Calculated properties

At the a test of r²SCAN+rVV10's magnetic order (no splitting calculated) level, barium yttrium ruthenate (Ba2YRuO6) (Fm-3m) shows a HSE06-calculated average altermagnetic (AM) splitting of opposite-spin bands of 0.000 eV.

At the a study of an altermagnet's splitting in HSE06 (with r²SCAN+U's k-mesh correction) level, rubidium ferrite (RbFeO2) (Ima2) (remark: from a coarse k-mesh) shows a HSE06-calculated average altermagnetic (AM) splitting of opposite-spin bands of 0.045 eV.